Calculated properties

Task: estimate the r2SCAN+rVV10 result for a free-standing HfO2 slab (parent phase: monoclinic P21/c, orientation: (-111), cation layers: 6) (bare, doped with 1 Ti for Hf per 44 Å² cell, dopants in the second cation layer) (remark: not checked against measurements).
Answer: effective coordination number averaged over Ti sites 5.7, average bond length around titanium 2.005 Å, average atoms-in-molecules (AIM) charge on titanium 2.34 e and average change in bond vectors far from the dopants 0.00 Å